Calculations on a dilute O solute in CeYN2 [R-3m] with r2SCAN meta-GGA yield a ΔH_sol(O on N site) of -6.51 eV, a heat of solution of oxygen on the nitrogen sublattice at the solubility limit of -0.02 eV and a misfit volume of substitutional oxygen on the nitrogen sublattice of -0.3 Å3.

With r2SCAN meta-GGA, we obtain for a dilute O impurity in Sc₂TaN₂ [P4/nmm, no. 129] a ΔH_sol(O on N site) of -6.75 eV, a heat of solution of oxygen on the nitrogen sublattice at the solubility limit of 0.26 eV and a misfit volume of substitutional oxygen on the nitrogen sublattice of -1.6 Å3.

Calculations on a dilute O solute in Ta2GaN [P63/mmc] with r2SCAN meta-GGA yield a ΔH_sol(O on N site) of -2.80 eV, a heat of solution of oxygen on the nitrogen sublattice at the solubility limit of 1.31 eV and a misfit volume of substitutional oxygen on the nitrogen sublattice of 0.3 Å3.